{"compound": "Ca3SnF4", "space_group": "P4/mmm", "method": "r2SCAN+rVV10", "width of the transparency window above the lowest plasmon [eV]": 0.68, "hyperbolic bandwidth [eV]": 2.09, "chroma √(a*² + b*²)": 70, "L*": 76, "CIELAB red–green component": 0.00, "yellowness (b*)": 70}
{"compound": "LaZnSn", "space_group": "P63mc", "method": "DFT-r2SCAN", "calculated density [g/cm^3]": 6.76, "density of states at the Fermi level [per eV per atom]": 0.644}